Bi4CsHf5Nb3Zn2 (Pmm2); r²SCAN+rVV10; net spin moment: 0.0 μ_B/atom
Cs2InIrTe2Se2 (R-3m); DFT-r2SCAN; net spin moment: 0.0 μ_B/atom
LiCaLaWO6 (Pc); DFT-r2SCAN; net spin moment: 0.0 μ_B/atom
Br2I2K2Mg (I4/mmm); DFT-r2SCAN; net spin moment: 0.0 μ_B/atom
BaTeCl (Cmce); r²SCAN+rVV10; net spin moment: 0.0 μ_B/atom
TaO(PO4) (Pna21); DFT-r2SCAN; net spin moment: 0.0 μ_B/atom
RaAg2GeS4 (I-42m); DFT-HSE06; net spin moment: 0.0 μ_B/atom
GaGeIr (F-43m); DFT-r2SCAN; net spin moment: 0.0 μ_B/atom
Bi4C12CdGa4Hf16Ta2 (P-3m1); r²SCAN+rVV10; net spin moment: 0.0 μ_B/atom
N5OTi6 (C2/m); DFT-r2SCAN; net spin moment: 0.0 μ_B/atom
AlAsGaSb (I2_12_12_1); r²SCAN+rVV10; net spin moment: 0.0 μ_B/atom
As16Cd7Ru (I222); r²SCAN+rVV10; net spin moment: 0.0 μ_B/atom
Ac2O3 (Ia-3); DFT-HSE06; net spin moment: 0.0 μ_B/atom
Be2S2SeZn (Cmc2_1); r²SCAN+rVV10; net spin moment: 0.0 μ_B/atom
Br32Ca16Cs15I16Rh (Cm); r²SCAN0 (remark: the magnetic order is undecided); net spin moment: 0.0 μ_B/atom
PtTe2Y2 (Pn-3m); r²SCAN+rVV10; net spin moment: 0.0 μ_B/atom
HfLaMnO6Ti (P2/c); DFT-r2SCAN (remark: the magnetic order is undecided); net spin moment: 0.0 μ_B/atom
Ga3IrRu (I4mm); DFT-r2SCAN (remark: the magnetic order is undecided); net spin moment: 0.0 μ_B/atom
C4HgZr5 (P-3m1); DFT-r2SCAN; net spin moment: 0.0 μ_B/atom
FNV (P4/mmm); DFT-r2SCAN; net spin moment: 0.3 μ_B/atom
PrPtSm (Pnma); DFT-r2SCAN (remark: 4f moments left out); net spin moment: 0.0 μ_B/atom
CaCuMg14O16 (Pmmm); r²SCAN+U+rVV10; net spin moment: 0.0 μ_B/atom
Ca8PoS7 (R-3m); DFT-r2SCAN; net spin moment: 0.0 μ_B/atom
chalcopyrite MgP2Sn; DFT-HSE06; net spin moment: 0.0 μ_B/atom
MgNb3Ru4 (I4/mmm); DFT-r2SCAN; net spin moment: 0.0 μ_B/atom
B3AsO6 (C2/c); DFT-r2SCAN; net spin moment: 0.0 μ_B/atom
Cs2Pt(CN)4 (I4/mcm); DFT-r2SCAN; net spin moment: 0.0 μ_B/atom
BrLa5O3Re2Sb2Si2 (P4/nmm); r²SCAN+rVV10 (remark: the magnetic order is undecided); net spin moment: 0.0 μ_B/atom
Ca2Cl5Li (P-1); r²SCAN+rVV10; net spin moment: 0.0 μ_B/atom
Mg2S3Tl2 (R-3m); DFT-PBEsol; net spin moment: 0.0 μ_B/atom
SrSnSiO5 (C2/c); DFT-HSE06; net spin moment: 0.0 μ_B/atom
Cu16GaB15S32 (P-4); r²SCANh; net spin moment: 0.0 μ_B/atom